Calculations on the (100) surface of Ti₇Rh [Immm] (slab thickness = 6.1 Å) with DFT-PBEsol yield an E_surf of 2.16 J m-2.
With DFT-HSE06, we obtain for V_As⁰ in Ba₂MnZn₂As₂O₂ [I4/mmm] (supercell of 36 atoms) a DOS near EF (about ±0.4 eV) of 0.100 states/eV per atom, a total spin magnetic moment of the cell of 17.94 Bohr magnetons and a highest spin moment of any atom of 4.312 Bohr magnetons.
Calculations on the (010) surface of ScCoP [Pnma] (slab thickness = 7.4 Å) with DFT-r2SCAN yield a valence band maximum below the vacuum level of 3.99 eV.
Calculations on Tl₄InBr₅ [I4/m] with DFT-HSE06 yield a volume of 38.4 Å^3/atom.
With DFT (LDA), we obtain for the (10-10) surface of Sc3NiAl3Si2 [P-62m] (17.0 Å film) a WF of 3.57 eV.
Calculations on the (11-20) surface of MgTi₃O₆ [R-3] (slab thickness = 7.7 Å) with DFT-r2SCAN yield an E_surf of 1.43 J m-2.
With vdW-DF, we obtain for a sheet of Nb2WS5Se [Cm] (2 layers) a DOS near EF (about ±0.2 eV) of 0.681 states/eV per atom.
Calculations on Sr2SnO4 [Fddd] with MACE-MPA-0 (machine-learned potential) yield a volume of 18.1 Å^3/atom.
With DFT-PBEsol, we obtain for Sn3Ge3SeS3Te2 [Cm] an excess enthalpy over a mechanical mixture of Cm Sn₃Ge₃Se₄Te₂ and Cm Sn₃Ge₃S₄Te₂ of 3.718 meV atom⁻¹.
With HSE06+D3(BJ), we obtain for a two-dimensional structure of Hf₂TiTe₆ [C2/m] (1 monolayer) a WF of 4.76 eV.
Calculations on In_Ge in clinopyroxene CaZnGe₂O₆ [C2/c] (1-in-8 replacement) with DFT-r2SCAN yield a calculated widest DOS gap near the Fermi level EF of 2.824 eV and a calculated ε(lowest unoccupied) − ε(highest occupied) of 0.039 eV.
Calculations on Mn_Ag (6-fold site) in Ag₄TeO₄S [P2₁3] (1-in-16 replacement) with DFT-HSE06 (remark: doubtful: the moment doesn't fit the electron count, so bands are partly filled on this k-mesh) yield a calculated widest DOS gap near the Fermi level EF of 1.153 eV, a calculated ε(lowest unoccupied) − ε(highest occupied) of 0.000 eV, a total spin magnetic moment of the cell of 4.25 Bohr magnetons and a highest spin moment of any atom of 4.207 Bohr magnetons.
Calculations on Ca4H2F2BrCl3 [Fmm2] with SevenNet-0+D3(BJ) (machine-learned potential) yield a bulk modulus B of 55 GPa.
With HSE06+D3(BJ), we obtain for V_S⁰ (site 1 of 5) in W₃Mo₂S₅Se₅ [Cm] (supercell of 30 atoms) a calculated widest DOS gap near the Fermi level EF of 1.113 eV and a calculated ε(lowest unoccupied) − ε(highest occupied) of 1.113 eV.
Calculations on the (0001) surface of Au2Ga2Sn [P63/mmc] (19.1 Å film) with rev-vdW-DF2 yield a WF of 4.36 eV.
Calculations on SrAuZn₂Ge [Fmm2] with DFT-PBEsol yield a volume of 20.0 Å^3/atom.
Calculations on the (10-10) surface of Ca3PdGa3Ge2 [P-62m] (6.0 Å film) with DFT-r2SCAN yield a mean distance to the closest neighbouring atom of 2.773 Å, a film thickness measured between the outermost atomic centers of 5.113 Å and a minimum interatomic distance of 2.676 Å.
Calculations on the (110) surface of Hf₂Au₃ [I4/mmm] (slab thickness = 4.9 Å) with DFT-HSE06 yield a calculated energy gap of 0.00 eV.
Calculations on Bi substituting for Pb (site 2 of 2) in LiIrPb2O6 [R3] (1 in 8) with DFT-PBEsol yield a substitutional energy of -0.52 eV.
Calculations on Sb_Te (site 2 of 2) in Pt₃SSe₃Te₂ [Cm] (1-in-12 replacement) with rev-vdW-DF2 (remark: doubtful: it includes the strain energy of another functional's geometry) yield a substitutional energy of -0.04 eV.
With MS0, we obtain for Zr_In⁰ in Zr₂AgIn [I4/mmm] (supercell of 32 atoms) a DOS near EF (about ±0.4 eV) of 0.983 states/eV per atom.
Calculations on As_Ga⁰ (site 1 of 2) in In₄Ga₂PAs₅ [Pm] (24-site supercell, all Δμ = 0 relative to the elemental phases) with r2SCAN+D3(BJ) yield an E_f of 2.19 eV.
With MS-PBEl, we obtain for N_O (next to 2 Cd, 1 Ga and 1 In) in CdInGaO₄ [Cm] (1-in-16 replacement) (remark: doubtful: it includes the strain energy of another functional's geometry) a substitutional energy of 4.37 eV.
Calculations on In₂TeS [R3m] with DFT (LDA) (remark: doubtful: it includes the strain energy of another functional's geometry) yield a formation energy per atom of -0.38 eV per atom.
With DFT-HSE06, we obtain for In2Al8As5Sb5 [P1] a calculated widest DOS gap near the Fermi level EF of 1.032 eV and a calculated ε(lowest unoccupied) − ε(highest occupied) of 1.032 eV.
With DFT-r2SCAN, we obtain for the (100) surface of La₂YNi₂B₂N₃ [I4/mmm] (slab thickness = 3.6 Å) a WF of 2.69 eV.
With DFT-r2SCAN, we obtain for Sb_Ge in IrGe₂ [Fm-3m] (1-in-16 replacement) a DOS near EF (about ±0.4 eV) of 0.389 states/eV per atom.
Calculations on the (11-20) surface of In₂Ga₂PSb₃ [P3m1] (slab thickness = 10.8 Å) with DFT-r2SCAN yield a valence band maximum below the vacuum level of 4.91 eV.
Calculations on the (11-20) surface of CrZrCN [R3m] (slab thickness = 9.4 Å) with DFT-r2SCAN (remark: not the ground state; doubtful: it includes the strain energy of another functional's geometry) yield an E_surf of 3.20 J m-2.
With DFT-PBEsol, we obtain for the (110) surface of rock-salt indium arsenide (slab thickness = 12.0 Å) a DOS near EF (about ±0.2 eV) of 0.553 states/eV per atom.
With GW (G0W0@r2SCAN), we obtain for the (100) surface of InAl₂P₂Sb [I-4m2] (slab thickness = 6.2 Å) a calculated energy gap of 1.11 eV.
Calculations on the (110) surface of HfRhPdSn [F-43m] (slab thickness = 6.9 Å) with HSE03 yield a DOS near EF (about ±0.2 eV) of 0.469 states/eV per atom.